When a free-standing (100) film of 8 cation layers cut from tetragonal (P42/nmc) HfO2 (indexed on a 3.6 × 3.6 × 5.2 Å cell, with 3 H2O taken up on each face per 37 Å² cell) is calculated with r2SCAN+rVV10 (remark: not checked against measurements; it may have no barrier to the lower form; only metastable), the mean bond length of O bound to 3 cations (at the surface) is 2.10 Å, the mean Bader charge of O bound to 3 cations (at the surface) is -1.32 e, the mean bond length of OH bound to 1 cation (at the surface) is 2.05 Å, the mean Bader charge of OH bound to 1 cation (at the surface) is -0.69 e, the mean bond length of OH bound to 2 cations (at the surface) is 2.21 Å and the mean Bader charge of OH bound to 2 cations (at the surface) is -0.70 e.